First-principles data

SnGe9 [Cm, No. 8], indium substituting for germanium (site 4 of 5), 1 in every 27 substituted
functional: HSE06
substitution energy: 0.69 eV

CaCuF6 [R-3, No. 148], neutral vacancy on the calcium sublattice, 32-atom cell, chemical potentials of the pure elements
functional: HSE06
remark: doubtful: it includes the strain energy of another functional's geometry
defect formation energy: 13.93 eV